First-principles data

[r²SCAN] O vacancy with added 2 H near the interface of amorphous Al2O3 on ZnO(11-20), ZnO side of interface 1, d = 0.5 Å (remark: one site in one model; one charge is only metastable; the passivant doesn't stay bonded at the defect; the same calculation in HSE06 missed its lab check): energy of the +3/+2 transition level relative to the valence-band edge of ZnO = -0.40 eV